DFT results

Formula & Space group & Functional & Modulus of rigidity (G) [GPa] & Tensile modulus [GPa] & Poisson's ratio & D$_{calc}$ [g cm⁻³] & Bulk modulus [GPa] & Universal anisotropy \\
\hline
ScMgRhZn intermetallic & F$\bar{4}$3m & r2SCAN & 39.0 & 104 & 0.33 & 5.96 & 103 & 0.89 \\
AgSb$_{5}$O$_{13}$ & Cmcm & r2SCAN & 56.8 & 149 & 0.31 & 6.29 & 133 & 1.8 \\
barium silicide Ba$_{3}$Si$_{2}$ & P4$_{3}$2$_{1}$2 & r2SCAN & 17.2 & 43.8 & 0.28 & 4.60 & 32.3 & 0.56 \\
zirconium niobium silicide ZrNb$_{2}$Si$_{2}$ & P4/mbm & r2SCAN & 122 & 298 & 0.22 & 6.64 & 180 & 0.05 \\
CaN$_{4}$H$_{16}$B$_{2}$ & C2/m & r2SCAN+rVV10 & 9.4 & 24.4 & 0.30 & 1.24 & 20.6 & 0.72 \\
rhodium platinum germanide Rh$_{3}$PtGe$_{4}$ & Pm & r2SCAN & 76.5 & 200 & 0.31 & 10.7 & 171 & 0.48 \\
LiAcBe2H8 & P-3 & r2SCAN & 22.3 & 50.6 & 0.14 & 3.44 & 23.1 & 0.65 \\
LaPtCu intermetallic & P$\bar{6}$m2 & r2SCAN & 17.2 & 48.6 & 0.42 & 10.2 & 92.4 & 1.7 \\
GaY$_{4}$TeS$_{2}$ & P2/m & r2SCAN & 42.8 & 108 & 0.26 & 5.25 & 73.5 & 1.2 \\
IrPd3Al4 & P4/mmm & r2SCAN & 67.3 & 180 & 0.34 & 9.18 & 187 & 2.2 \\
C8H10FeO4 & P-1 & r2SCAN+rVV10 & 10.2 & 25.7 & 0.26 & 1.82 & 15.2 & 2.4 \\
Au$_{2}$Se$_{6}$As$_{2}$F$_{12}$ & P$\bar{1}$ & r2SCAN+rVV10 & 10.6 & 28.3 & 0.34 & 5.57 & 27.1 & 4.3 \\